First-principles data

Crystal, Space group, System, Theory, Remark, Result
La4PdPSe2, #10, -, HSE06, -, bulk modulus B_0 69 GPa
RhPdGa, I4mm, "Au substituting for Pd, 1 in 9", r2SCAN, -, cell length a 2.925 Å; length of lattice vector c 9.988 Å; average distance from the dopant site to its 13 nearest neighbors 2.828 Å; relative change in volume per atom 0.857 %
Cd5STeSe3, Pm, -, PET-OMat-S (machine-learned potential), -, bulk modulus B_0 43 GPa
CaPdAs2, Cmcm, "(001) surface, 6.9 Å film", PET-OMat-S (machine-learned potential), -, surface energy 0.51 J/m2
Ti6Ru5Ir, #71, -, MACE-MPA-0 (machine-learned potential), -, formation enthalpy -0.78 eV/atom
AgHg2TlS4, #121, "Bi_Hg, 12.5% Bi-doped", r2SCAN, -, cell length a 5.966 Å; length of lattice vector c 11.91 Å; average distance from the dopant site to its 4 nearest neighbors 2.717 Å; relative change in volume per atom 2.432 %
YRh2Bi2, Pmmn, "(010) surface, 7.1 Å film", TM, -, calculated energy band gap 0.00 eV
Ni3AuSb8, #148, "(0001) surface, 10.9 Å thick film", PBEsol, -, DOS within ~0.2 eV of E_F 0.547 states/eV per atom
Cr3TeSe8, #164, -, rev-vdW-DF2, -, density 5.843 g/cm³; mean nearest-neighbour distance 2.525 Å; cell length a 7.418 Å; length of lattice vector c 5.459 Å; average distance between Te and its 6 nearest neighbours 2.728 Å; average distance between Cr and its 6 nearest neighbours 2.511 Å
Mg4Zn3O7, #44, "N_O (site 4 of 7), 2.86% N-doped", LDA, -, total spin magnetic moment of the cell 1 Bohr magnetons; maximum site-projected spin moment 0.355 Bohr magnetons
RhAsP, #14, -, PBEsol, without LO-TO splitting, highest optical phonon frequency at Γ 465 cm^-1
CsClF, #139, "(110) surface, 6.0 Å thick film", HISS, -, VBM depth below vacuum 7.71 eV
In2Al4As3Sb3, #8, -, r²SCAN+D3(BJ)-ATM+SOC, -, formation enthalpy -0.33 eV/atom
Hf2Zr2C3O, #166, -, r2SCAN, -, DOS within ~0.4 eV of E_F 0.280 states/eV per atom
Hf2CN4, P-3m1, "(10-11) surface, 8.5 Å film", r²SCAN+D3(BJ)-ATM, -, VBM depth below vacuum 5.77 eV
Bi2Sb4SeTe8, #12, "isolated sheet, 2 ML", LDA, -, VBM depth below vacuum 5.09 eV